Computed values

DD-PBE0 on HSE06 geometries gives a pair made of B at the Al position and Si at the Al position (B_Al–Si_Al) in AlN (charge 0, spin 1/2, about C1 symmetry, nucleus: Al with 4 N at 1.88 to 1.93 Å, 2.48 Å from the atom with the most spin) a ²⁷Al nuclear quadrupole coupling constant (NQCC) of -2.32 MHz and an atomic spin population (Voronoi partitioning) of 0.068 electrons.

DD-PBE0 on HSE06 geometries predicts that a pair made of F at the O position and Mg at the Al position (F_O–Mg_Al) in theta-Al2O3 (charge -1, spin 1/2, on the O site with 3 Al at a mean 1.83 Å and the Al site with 6 O at a mean 1.93 Å, about C1 symmetry, nucleus: Al with 6 O at 1.78 to 2.04 Å, 3.23 Å from the atom with the most spin) (remark: this charge is never the stable one) has a ²⁷Al nuclear quadrupole coupling constant (NQCC) of -8.65 MHz and an atomic spin population (Voronoi partitioning) of 0.013 electrons.